crystal & case & method & remark & thermochemical reaction threshold ΔE(0 K) [eV] \\
\hline
SeOCl⁻ formation by electron attachment to gas-phase SeO$_2$Cl with loss of a neutral oxygen atom & - & PBE0-D3(BJ)//ωB97X-D3(BJ) & not checked against measurements; a ground state's spin is unsure & 0.34 \\
the gas-phase dissociative ionization e⁻ + NH2Cl → NHCl⁺ + H + 2 e⁻ & - & ωB97M-V//ωB97X-D3(BJ) & not checked against measurements; a ground state's spin is unsure & 14.33 \\
dissociative electron ionisation of isolated B(CF$_3$)$_3$ (products: B(CF$_3$)$_2$, CF$_3$⁺, 2 e⁻) & - & ωB97M-V//ωB97X-D3(BJ) & not checked against measurements & 13.36 \\
gas-phase dissociative ionization e⁻ + chd → C6H7 (SMILES [CH]1C=CC=CC1) + H⁺ + 2 e⁻ & parent molecule: 1,3-cyclohexadiene & r²SCAN-D4//ωB97X-D3(BJ) & - & 16.47 \\